With HSE06 hybrid DFT, we obtain for HgAl<sub>3</sub>GaSb<sub>4</sub>Te in Pm, monoclinic an energy of mixing ΔE<sub>mix</sub> (reference states: HgGa<sub>4</sub>Sb<sub>4</sub>Te and HgAl<sub>4</sub>Sb<sub>4</sub>Te, both in space group R3m) of -0.441 meV/atom.